{"compound": "CaPb₂S₃", "space_group": "P3̄m1", "system": "on the lattice of CaSn2S3", "method": "HSE06", "elastic constant C33 [GPa]": 105.3, "elastic constant C44 [GPa]": 54.95, "ν_VRH": 0.276, "v_L (polycrystal) [km s⁻¹]": 4.379, "polycrystalline transverse sound velocity [km s⁻¹]": 2.435, "Debye temperature derived from elastic moduli [K]": 278.2}
{"compound": "BaSrCu₂S₂F₂", "space_group": "P4mm", "method": "PBEsol", "elastic constant C33 [GPa]": 103.1, "elastic constant C44 [GPa]": 40.82, "ν_VRH": 0.293, "v_L (polycrystal) [km s⁻¹]": 4.666, "polycrystalline transverse sound velocity [km s⁻¹]": 2.522, "Debye temperature derived from elastic moduli [K]": 324.2}
{"compound": "CH₄N₂S", "space_group": "P4/nmm", "method": "rev-vdW-DF2", "elastic constant C33 [GPa]": 50.24, "elastic constant C44 [GPa]": 5.99, "ν_VRH": 0.329}
{"compound": "Sr₄PdCuZn₂", "space_group": "P6̄m2", "method": "r2SCAN+D3(BJ)", "elastic constant C33 [GPa]": 29.04, "elastic constant C44 [GPa]": 6.22, "ν_VRH": 0.333, "v_L (polycrystal) [km s⁻¹]": 3.028, "polycrystalline transverse sound velocity [km s⁻¹]": 1.515, "Debye temperature derived from elastic moduli [K]": 158.6}
{"compound": "Sc₄Co₃", "space_group": "R3̄m", "method": "PBEsol", "elastic constant C33 [GPa]": 132.2, "elastic constant C44 [GPa]": 59.17, "ν_VRH": 0.328, "v_L (polycrystal) [km s⁻¹]": 5.503, "polycrystalline transverse sound velocity [km s⁻¹]": 2.786, "Debye temperature derived from elastic moduli [K]": 366.6}
{"compound": "LiCd₂GaS₄", "space_group": "I4̄", "system": "on the lattice of LiCd2GaSe4", "method": "PBEsol", "elastic constant C33 [GPa]": 44.28, "elastic constant C44 [GPa]": 24.77, "ν_VRH": 0.203, "v_L (polycrystal) [km s⁻¹]": 3.900, "polycrystalline transverse sound velocity [km s⁻¹]": 2.381, "Debye temperature derived from elastic moduli [K]": 266.3}
{"compound": "YScCTe", "space_group": "P6₃mc", "system": "on the lattice of YScCSe", "method": "PBEsol", "elastic constant C33 [GPa]": 251.3, "elastic constant C44 [GPa]": 116.6, "ν_VRH": 0.276, "v_L (polycrystal) [km s⁻¹]": 6.303, "polycrystalline transverse sound velocity [km s⁻¹]": 3.508, "Debye temperature derived from elastic moduli [K]": 445.9}
{"compound": "BeZn₃Se₄", "space_group": "I4̄2m", "method": "PBEsol", "elastic constant C33 [GPa]": 96.85, "elastic constant C44 [GPa]": 44.44, "ν_VRH": 0.290, "v_L (polycrystal) [km s⁻¹]": 4.670, "polycrystalline transverse sound velocity [km s⁻¹]": 2.538, "Debye temperature derived from elastic moduli [K]": 306.1}
{"compound": "YPt₃Ge", "space_group": "P4mm", "method": "PBEsol", "elastic constant C33 [GPa]": 211.0, "elastic constant C44 [GPa]": 34.40, "ν_VRH": 0.329, "v_L (polycrystal) [km s⁻¹]": 3.916, "polycrystalline transverse sound velocity [km s⁻¹]": 1.979, "Debye temperature derived from elastic moduli [K]": 250.6}
{"compound": "LaBi", "space_group": "P4/mmm", "system": "on the lattice of LaSb", "method": "PBEsol", "elastic constant C33 [GPa]": 127.3, "elastic constant C44 [GPa]": 9.61, "ν_VRH": 0.350}
{"compound": "Ca3Cu2Cd2P4", "space_group": "P-3m1", "system": "on the lattice of Ca3Cu2Zn2P4", "method": "r2SCAN", "elastic constant C33 [GPa]": 127.1, "elastic constant C44 [GPa]": 53.52, "ν_VRH": 0.258, "v_L (polycrystal) [km s⁻¹]": 5.975, "polycrystalline transverse sound velocity [km s⁻¹]": 3.415, "Debye temperature derived from elastic moduli [K]": 425.9}
{"compound": "W₂MoCo₂Si₄", "space_group": "P3m1", "method": "PBEsol", "elastic constant C33 [GPa]": 300.5, "elastic constant C44 [GPa]": 69.81, "ν_VRH": 0.381, "v_L (polycrystal) [km s⁻¹]": 5.559, "polycrystalline transverse sound velocity [km s⁻¹]": 2.436, "Debye temperature derived from elastic moduli [K]": 334.7}